r²SCAN+rVV10 run on CrSnV3Te8 (R3m) finished: saturation magnetization = 0.28 T, spin polarization at EF = 74 %
r²SCAN+U run on Ca2FeAsO6 (P4mm, no. 99) finished: incompressibility = 101 GPa
r²SCAN+rVV10 run on Tl2InSe3 (C2/c, no. 15) finished: imaginary part of the dielectric constant due to interband transitions at 3 eV = 9.4, imaginary part of the dielectric constant due to interband transitions at 5 eV = 8.4
r²SCAN run on Mg2Ni (I4/mcm, no. 140) finished: computed energy band gap = 0.00 eV